1. m-phase ZrO₂ (P21/c) with a titanium content of 12.5% of all cations, epitaxially strained to the (001) plane of the polar phase at +2% biaxial strain, in its own lowest-energy orientation, single Zr₂₈Ti₄O₆₄ SQS: r²SCAN (remark: not checked against measurements) short lattice constant of the pseudocubic cell 5.117 Å, median of the three pseudocubic lattice parameters 5.130 Å, largest of the three pseudocubic cell lengths 5.401 Å
2. Ir (Fm-3m), interstitial B at the 1/2⟨110⟩ 60° dislocation, Burgers vector 1/2⟨110⟩, line along ⟨110⟩, glide plane (111), one defect per 8.1 Å of line: r2SCAN on PBEsol geometries (remark: this method missed its lab check in other metals) E_b to the dislocation, positive if attractive 1.29 eV
3. nitrided SiO₂ layer on Si(001), Si dangling bond (backed by three Si, a centre of the Pb family) near the interface, distance from interface 1 into the Si: 1.0 Å: HSE (remark: one site in one model; shallow levels aren't counted) charge state of lowest formation energy with E_F at the silicon valence band edge 0.00 e, q at E_F = E_CBM of Si -1 e
4. a free-standing (011) film of 8 cation layers cut from monoclinic (P21/c) Hf0.5Zr0.5O2, Hf and Zr in alternate planes, at +1.5% biaxial strain, bare: r2SCAN+rVV10 (remark: not checked against measurements; the k-mesh can miss a band edge) bulk-referenced EA on the higher-vacuum-level side of the slab 2.01 eV, E_vac − E_CBM(bulk) at the face with the lower vacuum level 1.97 eV